crystal & symmetry & system & method & remark & result \\
\hline
fluorinated β-Ga2O3(010), with 2.9 terminal F and 8.7 bridging F per nm² & - & surface Ga atom (bonded to 2 O and 2 F, and to Cl of the adsorbate; 1.2 Å below the adsorbate-free surface's top heavy atom; one of 2 alike) beside reacted SiMe3Cl (split into C3H9Si (on F) and Cl (on Ga)), coverage 0.73 per nm² & r²SCAN ΔSCF on r²SCAN+rVV10 geometries & its lab check passed, but had no case like this; the surface is metastable, as it has a lower form; its calibration, in a metal, may not carry over; other products may be lower & Ga 2p3/2 binding energy (referenced to the vacuum level of the adsorbate-free surface, calibrated to one measured line) 1125.49 eV \\
a-HfO₂ (6.7 OH/nm²) & - & band of the Hf-Cl stretch of Cl bonded to Hf (mixed with the antisymmetric Hf-O stretch of OH bonded to two Hf; one mode per cell) at the reacting site after the step O-H* + HfCl4 → O-HfCl3* + HCl, supercell cross-section 1.2 nm² & r²SCAN+rVV10 & such values missed their lab check in r2SCAN+rVV10; one small patch, and a learned potential made the glass; the product may have lower forms; less sure, as it couples to atoms that were held & wave number (harmonic) 372 cm-1; harmonic frequency ω of the deuterated analog (D for H) 367 cm-1 \\
amorphous ZrF4 & - & reaction Zr* + 4 F* + 2 SiBr4(g) → Zr vacancy + ZrF2Br2(g) + 2 SiFBr3(g) at a top Zr atom (originally bonded to 6 F), 1.39 nm² cell & RPBE//r²SCAN+rVV10 & r2SCAN+rVV10 missed its lab check on which materials etch; one site of one small amorphous model & ΔE_overall per atom removed 0.89 eV \\
O vacancy near the amorphous La₂O₃/amorphous HfO₂ interface & - & distance to interface 1 = 3.2 Å, in a-HfO₂, Hf coordination number 4 & r2SCAN & one site in one model; one charge is only metastable; the glass itself may hold the carrier; the defect moves or rebonds away from this site; not converged with the cell's size; a lower structure may be missing; the same calculation in HSE06 missed its lab check & (+2/+1) charge transition level above the a-La₂O₃ VBM 3.78 eV \\
C-type Y₂O₃ & - & Si-vacancy pair (Si_Y–V_Y), charge -1, spin 1/2, on the Y site with 6 O at a mean 2.28 Å and the Y site with 6 O at a mean 2.28 Å, about C1 symmetry, nucleus: O with 2 Y at 2.19 to 2.21 Å, with the most spin & PBEsol on HSE06 geometries & this charge is never the stable one & isotropic ¹⁷O hyperfine constant A_iso -22.5 MHz; electron–nuclear dipolar coupling constant T for ¹⁷O (A∥ = A_iso + 2T) -106 MHz; oxygen-17 quadrupole coupling constant (QCC) -12.9 MHz; integrated spin magnetization in the atom's Voronoi volume 0.745 electrons \\
amorphous indium gallium oxide with an atomic In:Ga ratio of 2:1 & - & O atom (neighbours Ga at 1.87 Å (which has 5 O), In at 2.07 Å (6 O), In at 2.07 Å (5 O)), quenched, defect-free, sample ID 8, 1 eV broadening applied, energy calibrant: measured ZnO peak & r²SCAN with a full core hole & not checked against measurements; a learned potential made the glass & σ_peak (O K-edge absorption, 1st of 3 peaks) 1.09 Mb; O K-edge XAS intensity at the top of peak 2 of 3 (as a cross section) 0.57 Mb; σ_abs at the 3rd of 3 O K-edge peaks 0.49 Mb \\
AlN constrained to the flat-layered hexagonal structure and containing 18.8% Mg on a cation basis plus compensating V_N on 6.25% of the N sublattice & - & unstressed, disorder represented by a single Al₃₉Mg₉N₄₅ quasirandom cell & r²SCAN+rVV10 & - & mean Bader charge on Al atoms 2.51 e; mean Bader charge on Mg atoms 1.69 e; mean Bader charge on N atoms -2.51 e \\
oxidation of the Si–H bond in SiH₂(OH)-H by H₂O₂ in aqueous solution & - & explicit solvation by 3 extra H2O, etchant conc. 1 M, nonconcerted oxidation, alternate mechanism to the lowest found & LC-ωPBE-D3(BJ)/SMD//B3LYP-D4 & this method missed its lab check & Gibbs free energy barrier at 25 °C (largest rise from the reactants or any preceding minimum) 151.4 kJ/mol \\
monoclinic ZrO₂ & - & Nb-vacancy pair (Nb_Zr–V_O), charge +2, spin 1/2, on the O site with 3 Zr at a mean 2.09 Å, about C1 symmetry, nucleus: Zr with 6 O at 2.04 to 2.24 Å, 3.57 Å from the atom with the most spin & PBEsol on HSE06 geometries & - & integrated spin magnetization in the atom's Voronoi volume 0.077 electrons \\
cubic TiN & Fm-3m & P interstitial defect, minimum-energy configuration, P_N plus kicked-out N, P coordination 6 Ti + 2 N, off-lattice host N, μ_P from PH₃ (reactant) and H₂ (product) & r²SCAN+rVV10 on rescaled r²SCAN geometries & not checked against measurements; the small cell strains the interstitial, raising its energy & solution energy without ZPE correction 8.36 eV; E_sol incl. r2SCAN ZPE 8.21 eV \\
zinc-blende GaAs & F-43m & W incorporated on the Ga sublattice, charge 0, spin 1/2, about D2d symmetry, nucleus: As with 4 Ga at 2.45 to 2.46 Å, 4.71 Å from the atom with the most spin, mean of 8 alike & HSE06 & the ground state is unsure & ⁷⁵As NQCC -2.54 MHz; quadrupolar asymmetry parameter η_Q 0.31; integrated spin magnetization in the atom's Voronoi volume 0.003 electrons; PAW-sphere p spin population of the atom 0.001 electrons \\
isolated slab with 6 metal-atom layers built from bulk P21/c Hf₀.₅Zr₀.₅O₂ in the (001) orientation & - & Hf and Zr in alternate planes, 2×1 cell, bare, doped with 1 Y for Hf and 1 interstitial H per 53 Å² cell, dopants in the outermost cation layer at the face with the lower vacuum level before doping & PBEsol on r²SCAN+rVV10 geometries & not checked against measurements & E_sol relative to bixbyite Y₂O₃ and H₂O (taken up) and monoclinic HfO₂ (given off) -1.625 eV per Y; doping-induced change in the vacuum-level step (face with the higher undoped vacuum level minus face with the lower) 0.75 eV \\